RhCu$_4$Ag$_4$ (I4/mmm) by r2SCAN+SOC (remark: doubtful: it includes the strain energy of another functional's geometry) => formation energy 0.15 eV/atom
cadmium diarsenide(001) surface (P4$_1$2$_1$2), 15.4 Å slab by PET-OMAD-S (machine-learned potential) => surface energy 0.32 J/m2
MgS (P42/mnm), (001) surface, 10.2 Å film by LDA => surface energy 0.82 J/m2
GaAlP$_2$(001) surface (P2/m), 19.4 Å slab by r²SCAN => electron affinity 3.98 eV